Calculated properties

With PBEsol, we obtain for TiNbC (space group Cm) (remark: doubtful: the cell and its end members may not have kept one structure) an alloy formation enthalpy from the P-3m1 parent compounds Nb2C and Ti2C of -4.222 meV per atom.